Within RPBE, Ti substituting for Ni at the Σ9 (221)[1-10] symmetric tilt grain boundary in CsCl-type NiAl (one solute atom per 0.74 nm²) (remark: not checked against measurements) is found to have a minimum segregation energy over all sites, relative to a substitutional site in bulk NiAl (negative if bound) of -1.09 eV.

Al_Ni substitutional defect at the coincidence-site interface of NiAl(110) and cubic (3C) SiC(111) with Si termination (antisite replacing Ni, d = 0.9 Å from the interface plane, antisite density 1/1.16 nm⁻², coincidence cell 10:14, twist 10.9°, ε(SiC) = 1.4%, -0.6%) was studied in r2SCAN (remark: not checked against measurements; an idealized interface, with no sites tried inside the SiC), where its impurity segregation energy with respect to a substitutional lattice site in bulk NiAl (negative if bound) equals -0.66 eV.

Within r2SCAN, substitutional Cu on Ni sites at the NiAl(110)/O-terminated α-quartz SiO2(0001) coincidence interface (solute replacing the most open Ni atom, one per 1.74 nm², 15:8 surface-cell coincidence, 30° rotation, strain on SiO2 2.9% and 0.8%) (remark: not checked against measurements; an idealized interface, with no sites tried inside the SiO2; the partner has distorted) is found to have an impurity segregation energy with respect to a substitutional lattice site in bulk NiAl (negative if bound) of -0.46 eV.

Si substituting for Ni at the coincidence interface of NiAl(110) with two sheets of graphene (substituting for Ni 1.8 Å from the interface plane, one solute atom per 1.04 nm², matched at 9:20 surface cells, rotated by 30°, graphene strained by 0.8% and -1.2%) was studied in r2SCAN+rVV10 (remark: not checked against measurements; an idealized interface, with no sites tried inside the graphene; an atom of the other material was displaced; the solute relaxes over 1 Å off that site), where its impurity segregation energy with respect to a substitutional lattice site in bulk NiAl (negative if bound) equals -1.75 eV.